DFT results

Compound, System, Method, Remark, Excess stress per face along the cell's 5.06 Å edge (positive if tensile) [N/m], Excess stress per face perpendicular to the cell's 5.06 Å edge (positive if tensile) [N/m], Magnitude of the shear excess stress per face along the cell's 5.06 Å edge [N/m]
a free-standing (101) film of 8 cation layers cut from polar orthorhombic (Pca21) ZrO2, "polar axis c, with 2 × (OH⁻ added on the positive face and H⁺ added on the negative face) per 37 Å² cell", r2SCAN+rVV10, not checked against measurements; includes the effect of the field from its faces' net charge; it may have no barrier to the lower form; only metastable, 1.11, 3.88, 1.77